Calculated properties

[HSE06 with spin-orbit coupling] Zr3N4 (Pnma): ΔEg (smallest vertical gap minus band gap, HSE06 with SOC) = 0.02 eV, HSE06 energy gap without minus with spin-orbit interaction = 0.00 eV
[DFT (r2SCAN)] V7Mo (R-3m): elastic shear modulus = 30 GPa, elastic modulus (E) = 85 GPa
[strained cells' stresses (r2SCAN+rVV10)] Mg2ZnS3 (Cmc21), temperature: 600, bands: hse06, carriers: electrons, doping: 19: longitudinal modulus M passed to AMSET = 98 GPa
[DFT (r2SCAN)] MnFeGa2 (I4/mmm): E_f = -0.2 eV/atom
[DFT (r2SCAN)] LiZn3Ga (Cmcm): ratio of the second-largest to the largest principal plasma energy = 0.88, flat-surface absorptance averaged over the solar spectrum = 31 %, visible light transmittance of a film 200 nm thick = 0.00 %, −ε1/ε2 at 555 nm = 0.25, reflectance at 555 nm = 67 %, polarization contrast in reflectance at 555 nm = 12 points
[r2SCAN+rVV10] SiAs4Se8 (F-43m): elastic shear modulus = 8 GPa, elastic modulus (E) = 23 GPa
[DFT (r2SCAN)] Sc6SeS3 (P21/m): ρ_calc = 3.76 g/cc, energy above the convex hull of competing phases = 65 meV atom⁻¹, cohesive energy = 5.15 eV/atom, electronic DOS g(EF) = 0.47 per eV per atom
[r2SCAN+U with independent particles and r2SCAN+U's gap, where absorption reaches 1 per μm] VO (Pmmn) (remark: by direct transitions alone, 0.58 eV above the indirect gap): photon energy at which the absorption coefficient reaches 1 μm⁻¹ = 2.86 eV
[Boltzmann equation in r2SCAN+rVV10] chalcopyrite MgSnSb2: off-diagonal fraction κOD/κL at 300 K (BTE, r2SCAN) = 0.97 %, r2SCAN Boltzmann-transport lattice thermal conductivity anisotropy (highest/lowest direction) at 300 K = 1.01, lowest directional κL at 300 K (r2SCAN, phonon BTE) = 7.88 W/(m K), average frequency-normalised phonon linewidth at 300 K (Boltzmann transport, r2SCAN) = 0.93 %, Tr(κL)/3 at 300 K from DFT (r2SCAN) and the Boltzmann transport equation = 7.90 W/(m K)
[DFT (r2SCAN)] Ca3Al3N5 (P-1): volume = 13 Å³/atom
[DFT (r2SCAN)] ZnIn5O8 (F-43m): ρ_calc = 6.76 g/cc, energy above the convex hull of competing phases = 69 meV atom⁻¹, cohesive energy = 4.29 eV/atom, electronic DOS g(EF) = 0.08 per eV per atom
[DFT (r2SCAN)] Cs2Au4Cd5(133) slab (Fmmm): specific surface energy = 0.4 J m⁻²
[r2SCAN+rVV10] AgHg2AlS4 (I-4): compression modulus = 67 GPa
[DFT (r2SCAN)] L10 NiPt (P4/mmm): E_f = -0.1 eV/atom; vs measured: Pt0.5Ni0.5 (alloy, Fm-3m): formation enthalpy = -9.264 kJ/mol, or -0.09601 eV/atom (298 K, solid solution, from solid Pt and Ni)
[DFT (r2SCAN)] LaCoNiAs2 (I-4m2), treated as non-magnetic: E_f = -0.8 eV/atom
[r2SCANh, of the electrons alone, at long wavelengths] BaTi6O13 (C2/m): birefringence = 0.097, n = 2.135
[r2SCAN+rVV10] LiAsF6·3H2O (P63mc), (10-10) surface: VBM depth below vacuum = 8.8 eV
[the Boltzmann equation for a metal (on r2SCAN's electron-phonon coupling, with PBEsol's spin-orbit correction)] zeta-phase Ta4C3: electron λ_mfp (300 K, r2SCAN, any SOC correction applied) = 9.3 nm, phonon-limited electrical resistivity at 300 K = 24.47 micro-ohm cm, r2SCAN resistivity of a square wire of width 8 nm at 300 K, including any spin-orbit correction = 40.1 micro-ohm cm, Drude relaxation time at 300 K (r2SCAN, with any spin-orbit correction) = 13.7 fs, resistivity anisotropy ρ_max/ρ_min (r2SCAN, with any spin-orbit correction) = 1.98, lowest principal value of ρe-ph at 300 K from r2SCAN with any correction for spin-orbit interaction = 20.43 micro-ohm cm; vs measured: TaC0.75 (alloy, γ, Fm-3m): resistivity = 110.8 μΩ cm
[hybrid DFT (HSE06)] Ba2Si (Pnma): computed energy band gap = 0.3 eV
[DFT (r2SCAN)] Sr3MgO (Pm-3m): E_f = -1.2 eV/atom
[TASK] BeB2C2 (Pmmn): computed Eg,dir^TASK − Eg,fund^TASK = 0.63 eV
[hybrid DFT (HSE06)] InSiS3 (P-31m): computed energy band gap = 2.1 eV
[DFT (r2SCAN)] HoPtSi (Pnma): E_f = -1.3 eV/atom
[r2SCAN+U+rVV10] Mg3V2O8 (Cmce): ρ_calc = 3.55 g/cc, energy above the convex hull of competing phases = -31 meV atom⁻¹; vs measured: density = 3.473 g/cm³ (orthorhombic, calculated from unit cell, X-ray)